Calculated properties

1. B<sub>2</sub>AsN (space group P-4m2), 4 GPa: B3PW91 computed smallest direct gap 1.199 eV
2. Nb<sub>5</sub>C<sub>2</sub>N<sub>3</sub> (space group P-6m2): WC volume 11.0 Å³/atom
3. LaAuInGa<sub>2</sub> (space group Imm2): PET-OMAD-S (machine-learned potential) volume 21.6 Å³/atom
4. ScAsO<sub>3</sub> (space group R3m): GGA-PBEsol lowest optical phonon at the zone centre (negative if imaginary) 165.2 cm⁻¹, mean electronic relative permittivity 4.105, long-wavelength refractive index (mean over directions) 2.026, birefringence (extraordinary less ordinary index) -0.140
5. TaNb<sub>4</sub>N<sub>5</sub> (space group P-6m2): PET-MAD-S 1.6 (machine-learned potential) (remark: without LO-TO splitting) top optical phonon 788 cm-1
6. CaPbTi<sub>2</sub>O<sub>6</sub> (space group Pmm2): GGA-PBEsol shear modulus (Hill average) 39.32 GPa, Young's modulus (Hill average) 99.74 GPa, transverse speed of sound in a polycrystal 2.614 km/s, elastic Debye temperature 371.4 K
7. RbTlI<sub>2</sub> (space group R3m): GGA-PBEsol computed band gap 2.71 eV
8. MoWO<sub>3</sub> (space group R3c): GGA-PBEsol transverse speed of sound in a polycrystal 4.133 km/s, elastic Debye temperature 626.5 K
9. NaBiS2 (space group Pm): PET-OMat-S (machine-learned potential) volume 25.2 Å³/atom
10. AlInTe<sub>2</sub> (space group P4/mmm): OFR2 volume 26.9 Å³/atom
11. BaSiP2O8 (space group C2/m), -2% uniaxial strain along [010]: HSE computed smallest direct gap 7.373 eV
12. Li<sub>5</sub>PS (space group P4/mmm): GGA-PBEsol elastic Debye temperature 654.7 K